First-principles data

c-indium oxide, O–Ga complex (Oᵢ–Ga_In) by HSE06 hybrid DFT -> (2+/+) defect level above the top of the valence band 0.72 eV, (2+/+) defect level below the bottom of the conduction band 1.88 eV, (+/0) defect level above the top of the valence band 1.12 eV, (+/0) defect level below the bottom of the conduction band 1.48 eV